1. hydroxylated monoclinic HfO2(001), with 7.6 bridging OH per nm², reaction O-H* + TaCl5 → O-TaCl4* + HCl (first ligand exchange), 1.06 nm² cell: HSE06-D3(BJ)//r2SCAN+rVV10 (remark: not checked against measurements; other bonds change too) energy change on going from the separated reactants to the separated products -2.08 eV, reaction energy ΔE, separated reactants → adsorbed products (before desorption) -2.62 eV, E_des of the gaseous product 0.54 eV
2. Al–acac bond scission (Al(acac)Cl2* → AlCl2* + acac*) over Al/Ir-terminated IrAl(110), acac: acetylacetonate: r2SCAN+rVV10//rev-vdW-DF2 (remark: this method puts whole depositions too far uphill) ΔE_r (each adsorbed species calculated separately) 0.64 eV
3. the reaction NH3* → NH2* + H* on Hf/N-terminated HfN(100): r2SCAN+rVV10//rev-vdW-DF2 (remark: not checked against measurements; the program warned about an electronic state) ΔE_r (each adsorbed species calculated separately) -0.74 eV
4. H loss from cyclo[C(CHCH)CHCHCHCH]* to the surface, giving cyclo[C(CHC)CHCHCHCH]* + H*, on Mo(110): RPBE//rev-vdW-DF2 (remark: not checked against measurements) ΔE_r (each adsorbed species calculated separately) -0.24 eV
5. the reaction Mo((CH3)3CN)(N(CH3)2)* → Mo(N(CH3)2)* + (CH3)3CN* on Mo/N-terminated β-Mo2N(001): RPBE//rev-vdW-DF2 (remark: this method puts whole depositions too far uphill; the program warned about an electronic state) ΔE_r (each adsorbed species calculated separately) 1.11 eV
6. the reaction SiF2N(CH3)2* → N(CH3)2* + SiF2* on Si-terminated MnP-type RhSi(011) (axes b < a < c): r2SCAN+rVV10//rev-vdW-DF2 (remark: not checked against measurements) ΔE_r (each adsorbed species calculated separately) 0.56 eV
7. W(110) (clean surface), reaction Al(iBu)3 → C12H26Al* + H* (by C-H scission; Al(iBu)3 = triisobutylaluminium), 1.48 nm² cell: RPBE//r2SCAN+rVV10 (remark: not checked against measurements) E(adsorbed products) − E(separated reactants), with the surface annealed -0.97 eV
8. H-covered diamond(111), reaction H* + H* → H2(g) (recombinative desorption) at two neighbouring top atoms (C-H and C-H), 0.88 nm² cell: r2SCAN+rVV10 (remark: not checked against measurements; a structure isn't fully relaxed) reaction energy (to the adsorbed products, before desorption) 4.06 eV, desorption energy E_des of the gaseous product 0.06 eV
9. the reaction CH3CNCH2* → CH2CNCH2* + H* on Al/Rh-terminated RhAl(110): rev-vdW-DF2 (remark: not checked against measurements) ΔE_r (each adsorbed species calculated separately) -0.17 eV
10. amorphous Si3N4 with 4.3 F and 4.3 NH per nm², etch step (*N)2SiF2 + CHF3(g) → (*N)SiF3 + *N(CHF2) (CHF3 breaking the Si-N back bond; once the site has reacted with 1 HF), at the Si that starts bonded to F at 1.58, F at 1.58, N at 1.72 and N at 1.74 Å, whose 1.72 Å bond breaks, 1.16 nm² cell: RPBE//r2SCAN+rVV10 (remark: not checked against measurements; its edge-sharing tetrahedra may be unusually reactive; one patch of a glass that a learned potential made; one site of one small amorphous model; the surface is metastable, as it has a lower form) product energy minus the sum of the isolated reactant energies 0.02 eV
11. Cu(111) (clean surface), reaction [C4H10O3P]* + MoCl5 → Cl* + [C4H10O3P]MoCl4* at a full inhibitor layer of butylphosphonic acid (bound by BuPO3H2 → PC4H10O3* + ½ H2; 5.4 per nm²), less one molecule per cell,, 1.48 nm² cell: r2SCAN+rVV10 (remark: not checked against measurements; the reference layer relaxed to a lower form) energy change of reaction from isolated reactants to adsorbed products -0.83 eV
12. dissociation of adsorbed Ru(CO)5 into adsorbed Ru(CO)4 and CO on the Al-terminated RuAl(100) surface: optB88-vdW//rev-vdW-DF2 (remark: this method puts whole depositions too far uphill) ΔE_r (each adsorbed species calculated separately) -0.45 eV